Computed values

* Mg6STe4Se in C2: DFT (PBEsol) maximum zone-centre vibrational frequency of the computational cell 304.5 cm⁻¹
* Mg2CoBr6 in P-31m, No. 162, free-standing 2D crystal, 2L: rev-vdW-DF2 (remark: doubtful: the run may have ended in a false, metastable or unconverged electronic or spin state) cleavage energy Ecl 0.32 J m-2
* ordered Hf0.4Zr0.4Ti0.2Se2 in P3m1, No. 156, neutral Se vacancy (site 10 of 10), simulation box of 45 atoms: r2SCAN+D3(BJ) mean outward NN displacement Δr around the defect 0.313 angstrom, maximum host-atom displacement Δr_max 0.338 angstrom
* CrAlSe3 in P2_1/m, No. 11, free-standing 2D crystal, 2L: HSE06 hybrid DFT electron effective mass m* 0.92 m0
* MgYScPd3 in I4/mmm, No. 139: DFT-LDA density of states N(E) averaged over approximately EF ± 0.4 eV 0.514 states/eV per atom, ΔE_mix vs. P4/mmm MgSc2Pd3 and P4/mmm MgY2Pd3 19.26 meV/atom
* Nb2Cr3Fe in R-3m, No. 166, Mo substituting for Nb, site fraction 1/8: r2SCAN meta-GGA a-axis lattice constant 4.795 angstrom, unit-cell edge length c 12.33 angstrom, ⟨d⟩ from the doped site to its 16 NNs 2.878 angstrom, volume change per atom -0.768 %
* NbIr in P2_1/m, No. 11, (001) surface, slab thickness = 4.9 Å: HSE06 hybrid DFT (remark: doubtful) work function φ 4.30 eV
* cotunnite HfO2 in Pnma: DD-r2SCANH calculated largest energy gap near the Fermi level 5.500 eV, calculated HOMO-LUMO gap 5.500 eV [expt.: HfO2 (monoclinic, P21/c): band gap = 5.8 eV]
* SnSe5 in C2/m, No. 12, Al substituting for Sn, site fraction 1/6: r2SCAN+D3(BJ) substitution energy -0.54 eV
* Ag3AsS4 in Pmn2_1, No. 31: sX-LDA calculated largest energy gap near the Fermi level 1.472 eV, calculated HOMO-LUMO gap 1.472 eV
* Fe3PtNi2 in P4/mmm, No. 123, (110) surface, slab thickness = 7.3 Å: DFT (PBEsol) (remark: doubtful) degree of spin polarisation around EF -63.83 %
* ScTi3AsP in Amm2, No. 38: DFT (PBEsol) density of states N(E) averaged over approximately EF ± 0.4 eV 0.769 states/eV per atom, ΔE_mix vs. I4mm ScTi3As2 and I4mm ScTi3P2 8.781 meV/atom
* scheelite CaWO4, (101) surface, slab thickness = 4.7 Å: vdW-DF-C09 (remark: doubtful: it includes the strain energy of another functional's geometry) γ_surf 0.83 J m-2
* PdNiGe in P4/nmm: r2SCAN+SOC density of states N(E) averaged over approximately EF ± 0.4 eV 0.212 states/eV per atom
* MgSnF6 in R-3, No. 148: r2SCAN meta-GGA calculated largest energy gap near the Fermi level 6.319 eV, calculated HOMO-LUMO gap 6.319 eV
* HfTi2Ge2 in P4/mbm, No. 127, neutral interstitial C atom, simulation box of 30 atoms: HSE06 hybrid DFT density of states N(E) averaged over approximately EF ± 0.4 eV 0.448 states/eV per atom